formula, symmetry, system, functional, remark, result
PtZn2Cu4, "I4/mmm, tetragonal", -, DFT-PBEsol, -, lowest optical phonon at the zone centre (negative if imaginary) 62.90 cm⁻¹; resistivity from phonons at 300 K (in the basal plane) 3.804 μΩ cm; resistivity from phonons at 300 K (along c) 54.70 μΩ cm; electron-phonon coupling constant λ 0.116; electrons' mean free path at 300 K 33.71 nm
MnCo2Sn3, "Cmmm, orthorhombic", "+2% biaxial strain parallel to (100), zero out-of-plane strain", DFT-PBEsol, -, lowest optical phonon at the zone centre (negative if imaginary) 84.70 cm⁻¹
Sc5In3N8, Immm, -, DFT-PBEsol, -, lowest optical phonon at the zone centre (negative if imaginary) 114.3 cm⁻¹
LaTaO4, I41/a, -, DFT-PBEsol, -, lowest optical phonon at the zone centre (negative if imaginary) 57.91 cm⁻¹
Au2HgSiS4, "I-42m, tetragonal", -, DFT-r2SCAN, -, lowest optical phonon at the zone centre (negative if imaginary) -44.74 cm⁻¹
Ruddlesden-Popper Sr3Fe2O6, -, -, DFT-r2SCAN, not the ground state, lowest optical phonon at the zone centre (negative if imaginary) 85.93 cm⁻¹
RbKPdC2, "P3m1, trigonal", -, vdW-DF-C09, -, lowest optical phonon at the zone centre (negative if imaginary) 46.83 cm⁻¹
mercury(II) fluoride, "P3m1, trigonal", -, r²SCAN+rVV10, -, lowest optical phonon at the zone centre (negative if imaginary) 35.59 cm⁻¹